| Crystal | Space group | Case | Theory | Remark | Result |
|---|---|---|---|---|---|
| monoclinic VMo₂S₄ | C2/m | - | DFT (PBEsol) | - | total magnetic moment per atom 0.23 μ_B/atom |
| monoclinic Ti₂NbAl₉ | C2/m | - | TPSS | - | N(E) within ~0.4 eV of EF 0.353 states/eV per atom |
| tetragonal MgTaCo₄Ga₂ | P4/mmm | under uniaxial strain of +2.25% in the [110] direction | revTPSS | - | N(E) within ~0.2 eV of EF 0.492 states/eV per atom; near-EF spin polarization 63.16 %; highest spin magnetic moment among all atomic sites 0.383 Bohr magnetons |
| rhombohedral MnNi₇ | R3̄m | - | DFT (r2SCAN) | doubtful | K0 198 GPa |
| rhombohedral Zr₂SnB | R3̄m | - | MACE-MPA-0 (machine-learned potential) | - | G_Hill 28.39 GPa; polycrystalline Young's modulus (Hill) 75.06 GPa; elastic stiffness constant C11 135.0 GPa; elastic stiffness constant C12 59.43 GPa; elastic stiffness constant C13 35.07 GPa; elastic stiffness constant C33 111.8 GPa |
| orthorhombic SiS | Cmc2₁ | under uniaxial strain of +2.25% in the [100] direction | PBEsol+D3(BJ) | - | N(E) within ~0.2 eV of EF 0.039 states/eV per atom |
| trigonal IrC₆N₆H₃ | P3̄1m | - | MGGAC | - | theoretical direct band gap 6.290 eV |
| Nb2ZrTaW4Si4 | Amm2 | - | optB88-vdW | - | formation energy -0.28 eV per atom |
| triclinic C₁₆H₄Cl₄N₄ | P1̄ | at 6 GPa | r2SCAN+D3(BJ) | doubtful | hole conductivity effective mass (directional harmonic mean) 2.282 m_0 |
| Tl4CdHgSi2Te8 | P-42m | - | DFT (PBEsol) | - | atomic volume 30.3 Å3/atom |
| trigonal RbCdInCl₆ | P312 | - | DFT (r2SCAN) | - | atomic volume 31.5 Å3/atom |
| BaMnP | P4/nmm | - | SevenNet-0 (machine-learned potential) | without LO-TO splitting | highest-frequency Γ mode without LO–TO splitting 321 cm⁻¹ |
| tetragonal Ba₂La₂O₅ | P4/mmm | - | hybrid DFT (HSE06) | - | theoretical direct band gap 3.331 eV |
| tetrabasic lead sulfate (Pb₅SO₈) | - | biaxial ε∥ = -2%, (001) plane | DFT (PBEsol) | - | wavenumber of the lowest-lying optical phonon at the Brillouin zone centre (negative if imaginary) 24.41 cm⁻¹ |
| triclinic C₁₆H₈N₂ | P1̄ | at 3 GPa | r2SCAN+D3(BJ) | without LO-TO splitting | highest-frequency Γ mode without LO–TO splitting 3239 cm⁻¹ |
| monoclinic Al₄PAsBiSb | Pm | - | vdW-DF3-opt2 | - | hole conductivity effective mass (directional harmonic mean) 0.135 m_0 |